Compound; Space group; Method; Result; observed
Ag2Cl8MnNa4; I4/mmm; r2SCAN+rVV10; "ρ 3.21 g/cm3; formation energy ΔEcp relative to the most competing phases 5 meV per atom; atomisation energy per atom 3.31 eV per atom"; -
Cu2HfSi2; I4/mmm; MS2; "ρ 8.69 g/cm3; density of states at the Fermi level 0.22 per eV per atom"; -
SiC; Pbca; r2SCAN meta-GGA; "ρ 3.09 g/cm3; atomisation energy per atom 6.35 eV per atom"; SiC (phase not stated): density = 3.211 g/cm³ (black abrasive grain, 98.7% SiC), cohesive energy = 6.34 eV per atom (bulk 3D crystal)
Os3B4; P63/mmc; r2SCAN meta-GGA; "ρ 14.91 g/cm3; formation energy ΔEcp relative to the most competing phases -4 meV per atom; atomisation energy per atom 7.30 eV per atom; density of states at the Fermi level 0.18 per eV per atom"; -